Calculated properties

r²SCAN+rVV10 gives Cu3TiTe3Se (space group R3m) an interband imaginary permittivity ε″ at 0.5 eV of 8.6, an interband imaginary permittivity ε″ at 0.75 eV of 4.0, an interband imaginary permittivity ε″ at 1 eV of 3.9, an interband imaginary permittivity ε″ at 1.25 eV of 3.0, an interband imaginary permittivity ε″ at 1.5 eV of 1.9 and an interband imaginary permittivity ε″ at 2 eV of 6.1.